Simulation summary

BEEF-vdW run on Nb8Ni (100) surface [I4/mmm], 14.3 Å slab (remark: doubtful: it includes the strain energy of another functional's geometry) finished: surface energy = 2.65 J/m²
GGA-PBEsol run on Pd5Ge (110) surface [C2/m], 13.3 Å slab finished: surface energy = 1.57 J/m²
HISS run on CaAgF3 [R3c], (11-20) surface, 5.9 Å film (remark: doubtful: it includes the strain energy of another functional's geometry) finished: surface energy = 0.38 J/m²
r²SCAN run on Co2AgAl (11-20) surface [P3m1], 5.4 Å slab finished: surface energy = 1.45 J/m²
GGA-PBEsol run on FePTe [P21/c], (001) surface, 8.2 Å film finished: surface energy = 1.25 J/m²
r2SCAN+SOC run on Sc5SeS5 (010) surface [P-1], 16.4 Å slab (remark: doubtful: it includes the strain energy of another functional's geometry) finished: surface energy = 1.53 J/m²
rev-vdW-DF2 run on LaRhSb2 (101) surface [P4/nmm], 12.0 Å slab (remark: doubtful: it includes the strain energy of another functional's geometry) finished: surface energy = 0.84 J/m²
MACE-MPA-0 (machine-learned potential) run on Cd4SnS5 (100) surface [I4/mmm], 7.7 Å slab finished: surface energy = 0.36 J/m²